[HSE06 on a learned potential's paths] Ba2 Cr1 Nb1 S6 in C2/m, monoclinic, Ba hopping between interstitial positions, ion charge: 2, path: the easiest: migration energy barrier = 1.11 eV
[DFT-HSE06] bixbyite yttrium(III) oxide, C hopping between interstitial positions, charge state +4: E_mig for 3D diffusion = 2.12 eV
[DFT-r2SCAN] β-gallia, Br hopping between interstitial positions, charge state +1: migration barrier along [0 1 0] = 0.15 eV, upper-bound migration barrier for 2D percolation within the (2 0 -1) plane = 1.84 eV, upper bound to the energy barrier for migration in three dimensions = 2.35 eV
[RPA+ on HSE06's orbitals] zincblende boron arsenide, C hopping between interstitial positions, charge state 0, unpaired electrons: 2 (remark: If the spin changes on the way, to 0 unpaired electrons, the barrier in r2SCAN could be as low as 0.84 eV; If the spin changes on the way, to 0 unpaired electrons, the barrier in HSE06 could be as low as 0.78 eV; this method missed its lab check): barrier to long-range migration in 3D = 0.98 eV
[HSE06 on a learned potential's paths] Mg3CdTe4 in P-43m, Mg migration by the interstitial mechanism, charge: 2, path: the easiest: migration energy barrier = 0.76 eV
[DFT-HSE06] GeO2, N migration by the interstitial mechanism, α-quartz, charge -1 (remark: this method missed its lab check): barrier to long-range migration in 3D = 1.87 eV
[RPA+ on r²SCAN's orbitals] ZrO2, Al migration by the vacancy mechanism, monoclinic, on Zr's site, paired with a vacancy of Zr, charge -5 (remark: The guest and the vacancy have formal charges of one sign, so they may repel, and be kept together only by the definition; this method missed its lab check): migration barrier along [0 0 1] = 1.86 eV
[DFT-r2SCAN] bulk 2H-tungsten diselenide, Cr hopping between interstitial positions, charge state +1, unpaired electrons: 5: E_mig within the (0 0 1) plane = 0.67 eV